First-principles data

Formula; Space group; Theory; Volume at 300 K with vibrations by r2SCAN [Å³ per atom]
Mg2NbN3; Cc, monoclinic; r2SCAN, at 300 K with vibrations; 10.66